Calculated properties

Within PBEsol, V4Co3Ru [Im-3m] is found to have a mean atomic volume of 12.1 Å³/atom.

The (11-20) surface of CsZnAs [P-6m2] (8.4 Å film) was studied in PBEsol, where its valence band maximum below the vacuum level equals 3.40 eV.

A Ru dopant on a Pd site in kotulskite (palladium monotelluride) (1-in-16 replacement) was studied in r2SCAN, where its N(E) within ~0.4 eV of E_F equals 0.543 states/eV per atom.

Tl4C2Se5S [P1] was studied in LAK (remark: doubtful: it includes the strain energy of another functional's geometry), where its mixing enthalpy with respect to C2/c Tl2CS3 and C2/c Tl2CSe3 equals -1.472 meV per atom.

A (001) slab of ErTiSi [P4/nmm] (7.5 Å thick layer) was studied in PBEsol, where its specific surface energy equals 0.72 J/m2.

Mg2ZnCoF8 [P-1] was studied in PBEsol, where its formation energy equals -2.75 eV per atom.

Within MS-B86bl, Ta3Si2 [P4/mbm] is found to have a N(E) within ~0.4 eV of E_F of 0.519 states/eV per atom.

A sheet of Ga6Se5S [Cm] (1 layer) was studied in SevenNet-l3i5+D3(BJ) (machine-learned potential), where its energy of cleavage equals 0.31 J/m2.

Within WC, a Cs dopant on a Rb site in Rb2HfF6 (rubidium hexafluorohafnate) [P-3m1] (1-in-6 replacement) (remark: doubtful: it includes the strain energy of another functional's geometry) is found to have a substitution energy E_sub of -0.07 eV.

A (110) slab of BaSr2In3 [P4/mmm] (8.6 Å thick layer) was studied in PBEsol, where its N(E) within ~0.2 eV of E_F equals 0.897 states/eV per atom.

Y4Cu4O4Se3S [I4mm] was studied in MACE-MPA-0+D3(BJ) (machine-learned potential), where its G_H equals 34.18 GPa, its Young's modulus (Voigt–Reuss–Hill average) equals 89.19 GPa, its highest phonon frequency at q = 0 for the cell used in the calculation equals 558.4 cm-1, its mixing enthalpy with respect to P4/nmm YCuOSe and P4/nmm YCuOS equals 2.235 meV per atom, its Poisson's ratio (Voigt–Reuss–Hill average) equals 0.305 and its speed of sound (longitudinal, polycrystalline) equals 4.431 km s⁻¹.

Within PBEsol, PbCd3S4 [Cm] (remark: without LO-TO splitting) is found to have an ω_max(Γ) of 308 cm-1.